1. InGaZnO$_4$ (amorphous, low density, 5.53 g/cm³), O atom (bonded to 1 Ga and 2 Zn; 3.23 Å from the defect) at interstitial H (charge -1; as H on metal; nearest metals Zn at 1.7 Å, Zn at 1.7 Å, Ga at 3.3 Å, Zn at 3.5 Å and In at 3.7 Å): DFT-r2SCAN (remark: such values missed their lab check; a learned potential made the glass; usually not the lowest form at this charge) quadrupole coupling C_Q of ¹⁷O 5.66 MHz, field-gradient asymmetry η 0.47